First-principles data

According to one-shot HSE06 on r2SCAN+rVV10 orbitals and geometries, a free-standing (100) slab of tetragonal (P42/nmc) HfO$_{2}$ with 8 cation layers (hkl for a 3.6 × 3.6 × 5.2 Å cell, ε$_{biax}$ = +3%, bare) (remark: not checked against measurements) has an energy of the equally strained crystal that it was cut from relative to the bulk monoclinic (P21/c) phase without strain of 198.7 meV per cation. According to r2SCAN+rVV10, a Pca2_1 Hf$_{0.5}$Zr$_{0.5}$O$_{2}$ (011) slab in vacuum (8 cation layers) (polar axis c, Hf and Zr in alternate planes, at +3% biaxial strain, bare, faces named by its polarization as cut) (remark: not checked against measurements) has an energy of the equally strained crystal that it was cut from relative to the bulk monoclinic (P21/c) phase without strain of 103.9 meV per cation. At the HSE06 on r2SCAN+rVV10 geometries level, a Pca2_1 ZrO$_{2}$ (011) slab in vacuum (8 cation layers) (c as the polar axis, biaxial strain of -3%, OH⁻/H⁺ adsorbed on the positive/negative polar surfaces, 1 each per 36 Å²) (remark: not checked against measurements) shows an energy of the equally strained crystal that it was cut from relative to the bulk monoclinic (P21/c) phase without strain of 129.7 meV per cation.